Calculated properties

HSEsol predicts that a two-dimensional (2D) nanosheet of As2Se3 has an electron affinity of 4.32 eV.